Calculated properties

r²SCAN ΔSCF on r²SCAN+rVV10 geometries predicts that a surface W atom (bonded to O and 10 W, and to F of the adsorbate; 1.2 Å below the adsorbate-free surface's top heavy atom; one of 3 alike) beside reacted MoF6 (split into F5Mo (on O and W) and F (on W)) on W(110) surface with a 1/2 ML (2×1) oxygen overlayer in threefold sites (surface coverage 0.88 nm⁻²) (remark: its lab check passed, but had no case like this; other products may be lower) has a core-level W 4f7/2 binding energy (from the Fermi level, calibrated to one measured line) of 31.75 eV, a core-level W 4f7/2 binding-energy shift (relative to the substrate's own line) of 0.36 eV, an initial-state part of the W 4f7/2 shift (relative to the substrate's own line) of 0.50 eV and a final-state (screening) part of the W 4f7/2 shift (relative to the substrate's own line) of -0.14 eV.
BEEF-vdW + harmonic transition-state theory on rescaled rev-vdW-DF2 geometries and vibrations predicts that F in-diffusion at θ-CuAl2(001) (Al termination) (weakest-bound F_ads of 7 per cell (9.6 atoms nm⁻²), starting in the first 2.15 Å below the surface and ending 2.15–5 Å below it, both at minimum-energy sites, coadsorbates staying on the surface) (remark: not checked against measurements; the layer reconstructs the surface, and other reconstructions may be lower; a whole plane shifted sideways, so it may depend on the slab's size; metastable, as a structure with a displaced host atom lies lower; a lower minimum on the outer side makes the barrier from there higher; the saddle leads to a state with a displaced host atom) has a log10 of the rate constant in s⁻¹ (200 °C) of 6.6, a log10 of the rate constant in s⁻¹ (300 °C) of 7.7 and a log10 of the rate constant in s⁻¹ (400 °C) of 8.5.
ωB97M-V//r²SCAN+rVV10 gives SiMe3(NMe2) adsorbed on bare Ge(111), with adatoms and rest atoms (2×2) (adsorbed as the whole molecule, 0.60 per square nanometre) (remark: the same calculation in r2SCAN+rVV10 missed its lab check) an adsorption energy (negative if bound) of -1.13 eV.
r²SCAN gives a lithium dopant on an aluminum site paired with a hafnium dopant on an aluminum site (Li_Al–Hf_Al) in w-AlN (net charge -1 e) a Bader charge of N (one atom 3.4 Å from the defect's centre) of -2.23 e, a Bader charge of Al (one atom 3.6 Å from the defect's centre) of 2.39 e, a Bader charge of Al (mean over 2 atoms 4.0 Å from the defect's centre) of 2.40 e, a Bader charge of N (one atom 4.2 Å from the defect's centre) of -2.40 e and a Bader charge of Al (mean over 2 atoms 4.3 Å from the defect's centre) of 2.40 e.
r²SCAN+rVV10 gives non-polar orthorhombic (Pbcn) HfO2 with Al on 6.25% of the cation sites and H on 3.12% of the anion sites (stress-free, one quasi-random Hf30Al2O62H2 cell) (remark: not checked against measurements) an energy relative to the polar Pca21 phase of 60.0 meV per formula unit.
r²SCAN predicts that Cd migration by the vacancy mechanism in MoP [P-6m2] (on Mo's site, paired with a vacancy of Mo, rich limits set by the pure elements or spontaneous vacancies, ignoring other compounds) (remark: this method missed its lab check; a structure wasn't relaxed in its final electronic state; a saddle isn't fully relaxed; diffusion in real samples may be far faster) has an activation energy of diffusion with equilibrium vacancies (Mo-rich) of 5.88 eV and an activation energy of diffusion with equilibrium vacancies (P-rich) of 4.46 eV.
PBEsol on HSE06 geometries predicts that a missing oxygen atom paired with a zirconium dopant on a hafnium site (v_O–Zr_Hf) in ferroelectric orthorhombic HfO2 (S = 1/2 center of charge -1 and roughly C1 symmetry, on the O site coordinated by 4 Hf at 2.18 Å on average) (remark: the electron may be partly the host's own) has a net spin on all the Hf atoms of 0.39 electrons, a net spin on all the O atoms of 0.29 electrons and a net spin on all the Zr atoms of 0.33 electrons.
harmonic transition-state theory on RPBE//rev-vdW-DF2 predicts that the decomposition of adsorbed cyclo[CH(O)CH2CH2CHCHCH2CH2CH] to adsorbed 1,5-cyclooctadiene and adsorbed O on Ir(100) (cod: 1,5-cyclooctadiene) has a log10 of the forward rate constant in s⁻¹ (200 °C) of 6.6, a log10 of the forward rate constant in s⁻¹ (300 °C) of 7.8, a log10 of the forward rate constant in s⁻¹ (400 °C) of 8.6 and a log10 of the backward rate constant in s⁻¹ (300 °C, per site at unit coverages) of 0.6.
r²SCAN+rVV10//rev-vdW-DF2 gives Al(CH3)3 on the (110) surface of molybdenum precovered with 4.5 N(CH3)2 species per nm² (slab cell with a surface area of 1.12 nm²) (remark: the same calculation in rev-vdW-DF2 missed its lab check on clean surfaces) an adsorption energy (negative if bound) of -0.51 eV.
TASK gives a regular Si-Si bond with added H and OH near the interface of SiO2 on Si0.5Ge0.5(001) strained to Si (1.6 Å from interface 1 on the Si0.5Ge0.5 side) (remark: one site in one model; one charge is only metastable; a lower structure may be missing; its depth differs with its charge; the same calculation in HSE06 missed its lab check) a transition level above valence band of Si0.5Ge0.5 (+2/0) of -0.79 eV.
r²SCAN gives an O atom (bonded to 3 In and 1 Zn; 3.84 Å from the defect) at interstitial H (charge -1; as a hydroxyl; nearest metals In at 2.6 Å, In at 2.7 Å, In at 2.7 Å, In at 2.7 Å and In at 2.7 Å) in non-crystalline In–Ga–Zn oxide with [In]:[Ga]:[Zn] = 4:1:1 (remark: not checked against measurements; a learned potential made the glass; the structure isn't a minimum in HSE06; it may ionize in a larger cell; metals trap two of the electrons, and in HSE06 such forms are almost never as stable as charge +1; without the cell's charged background, about 0.2 eV higher per unit of positive charge; with the core hole its sign may differ) an initial-state O 1s binding-energy shift (relative to its element's mean in the defect-free film) of -0.21 eV and an initial-state O 1s binding-energy shift (relative to the same atom without the defect) of -0.24 eV.
rev-vdW-DF2 predicts that the reaction Al(iPr-amd)Cl* → Al(iPr-amd)* + Cl* on Al/Cu-terminated η2-CuAl(001) (axes b < c < a) (iPr-amd: N,N'-diisopropylacetamidinate) has a Al-Cl distance in the transition state (breaking bond) of 3.15 Å, a magnitude of the transition state's imaginary frequency (rigid slab) of 50 cm-1, a net Bader charge on the adsorbate in the transition state of -1.04 e and a zero-point correction to the forward barrier of 0.00 eV.